According to PBEsol, randomly placed Si vacancies in TaSi2 (space group P6222) (5.8 per 100 lattice sites, or 9% of the Si sites) has a smallest nearest-neighbour separation between tantalum atoms of 3.10 angstrom, a minimum Ta–Si nearest-neighbor distance of 2.54 angstrom and a smallest nearest-neighbour separation between silicon atoms of 2.45 angstrom.